the reaction SiClF3* → SiF3* + Cl* on Ru/Si-terminated CsCl-type RuSi(110)
functional: r²SCAN+rVV10//rev-vdW-DF2
remark: the same calculation in rev-vdW-DF2 missed its lab check
forward activation barrier from the adsorbed reactant: 0.67 eV
transition-state energy referenced to the vapour-phase reactant: 0.34 eV

decomposition of surface-bound CFCOH to surface-bound CFCO and hydrogen adatom on Rh(211)
functional: optB88-vdW//rev-vdW-DF2
remark: the same calculation in rev-vdW-DF2 missed its lab check
forward activation barrier from the adsorbed reactant: 0.85 eV
transition-state energy referenced to the vapour-phase reactant: -3.73 eV

decomposition of surface-bound CH3CH2I to surface-bound CH3CHI and hydrogen adatom on Mo(110)
functional: optB88-vdW//rev-vdW-DF2
remark: the same calculation in rev-vdW-DF2 missed its lab check; the path may rise further; only an estimate, as no saddle converged; a reactant or product has no intact minimum; further bonds break past the saddle
forward activation barrier from the adsorbed reactant: 0.44 eV
transition-state energy referenced to the vapour-phase reactant: -0.97 eV

dissociation of Al(CH3CH(CH2)CH3)3Cl* into Al(CH3CH(CH2)CH3)2Cl* and CH3CH(CH2)CH3* on Al-terminated Al3Ta(110)
functional: rev-vdW-DF2
remark: this method missed its lab check; an earlier saddle may be higher; only an estimate, as no saddle converged; further bonds break past the saddle
forward activation barrier from the adsorbed reactant: 0.45 eV

decomposition of surface-bound CH2CHCHCH2 to surface-bound CH2CHCHCH and hydrogen adatom on Ru(10-15)
functional: r²SCAN+rVV10//rev-vdW-DF2
remark: the same calculation in rev-vdW-DF2 missed its lab check
forward activation barrier from the adsorbed reactant: 0.96 eV
transition-state energy referenced to the vapour-phase reactant: -2.61 eV

elementary step cyclo[C(CHCH3)CHCHCHCH]* → cyclo[C(CCH3)CHCHCHCH]* + H* on the Al/Ni-terminated NiAl(110) surface
functional: RPBE//rev-vdW-DF2
remark: the reactant is unbound in this method, so this means little
forward activation barrier from the adsorbed reactant: 1.13 eV

reaction chain-C6* → 2 CCC* on Si-terminated PtSi(011) (axes b < a < c), chain-C6: a chain of bare carbon atoms
functional: rev-vdW-DF2
remark: this method missed its lab check
forward activation barrier from the adsorbed reactant: 1.89 eV

reaction Ti(NH2)CpCl* → TiCpCl* + NH2* on N/Ti-terminated TiN(100)
functional: rev-vdW-DF2
remark: this method missed its lab check
forward activation barrier from the adsorbed reactant: 1.27 eV

elementary step SiH3F* + * → SiH2F* + H* on CoSi2(111) with Si termination
functional: RPBE//rev-vdW-DF2
forward activation barrier from the adsorbed reactant: 0.57 eV
transition-state energy referenced to the vapour-phase reactant: 0.66 eV

decomposition of surface-bound CH3N(C)CH3 to surface-bound CH3N(C)CH2 and hydrogen adatom on Cu(111)
functional: optB88-vdW//rev-vdW-DF2
remark: the same calculation in rev-vdW-DF2 missed its lab check
forward activation barrier from the adsorbed reactant: 1.67 eV

SiHF3* decomposition to SiHF2* + F* on the Si termination of C49-TiSi2(021) in the a < c < b cell setting
functional: rev-vdW-DF2
remark: this method missed its lab check
forward activation barrier from the adsorbed reactant: 0.55 eV
transition-state energy referenced to the vapour-phase reactant: 0.34 eV

C–C bond cleavage in star-shaped C4* to give CCC* + C* on the Si-terminated TaSi2(10-12) surface, star-C4: three bare carbon atoms around a fourth
functional: RPBE//rev-vdW-DF2
remark: the surface itself rearranges
forward activation barrier from the adsorbed reactant: 0.90 eV

reaction Rh(Cp)* → Rh* + (Cp)* on Al/Rh-terminated RhAl(110)
functional: rev-vdW-DF2
remark: this method missed its lab check; a much lower path may exist; DFT didn't follow the whole path
forward activation barrier from the adsorbed reactant: 1.86 eV

the reaction CH2CHC(O)CHCHCHC* → CH2CHC(O)CHCCHC* + H* on Ni(111)
functional: RPBE//rev-vdW-DF2
remark: close to its periodic image, so may depend on the cell's size
forward activation barrier from the adsorbed reactant: 0.87 eV

surface decomposition of SiBr2CH3* to SiBrCH3* + Br* on the Si termination of tetragonal-phase MoSi2(112)
functional: RPBE//rev-vdW-DF2
forward activation barrier from the adsorbed reactant: 0.54 eV

fluorine transfer from adsorbed Ta(NH3)F2 to the N-terminated ε-TaN(10-11) surface to form adsorbed Ta(NH3)F
functional: rev-vdW-DF2
remark: this method missed its lab check
forward activation barrier from the adsorbed reactant: 0.92 eV